Calculated properties

| crystal | space group | functional | average distance from Ni to its 8 nearest neighbors [Å] |
|---|---|---|---|
| Ag$_4$Ni$_5$ | C2/m | DFT-r2SCAN | 2.471 |